triclinic CdCON$_{2}$H$_{4}$Cl$_{2}$ (space group P$\bar{1}$)
functional: r²SCAN and r²SCAN+rVV10
highest polar longitudinal optical phonon frequency: 3635 1/cm

BaSi7N10 (space group Pc)
functional: DFT-r2SCAN
highest polar longitudinal optical phonon frequency: 1227 1/cm